Simulation summary

GeSiO4 in Cmmm, -1% biaxial strain in the (001) plane; r²SCAN; calculated electronic band gap 4.1 eV
ScZrN in P-6m2, (11-20) biaxial strain, ε = +1.5%; MS-PBEl; calculated electronic band gap 0.0 eV
Cu4ZrS4 in I-42m, (110) biaxial strain, ε = +0.8%; HISS; calculated electronic band gap 3.2 eV
LuZnAl in Imma, on the lattice of LaZnAl; PBEsol; calculated electronic band gap 0.0 eV
alpha-quartz GeO2 in P3121, -1.6% uniaxial strain along [1-100]; HSE12s; calculated electronic band gap 5.9 eV [measured: unstrained GeO2 (hexagonal, quartz type, P3121): band gap 6.6 eV]
Cr2O3 in R-3c; PBEsol (remark: not the ground state); calculated electronic band gap 0.6 eV [measured: band gap 3.3 eV (mostly optical)]
CdSnPAs in I212121; TASK; calculated electronic band gap 0.9 eV
KHg2InSe4 in I222; PBEsol; calculated electronic band gap 1.3 eV